* pyrite-type GeN2 (space group Pa-3, no. 205), +1.5% biaxial strain in the (001) plane: r2SCAN meta-GGA elastic strain energy 7.036 meV atom⁻¹, mean biaxial stress (tension positive) 8.473 GPa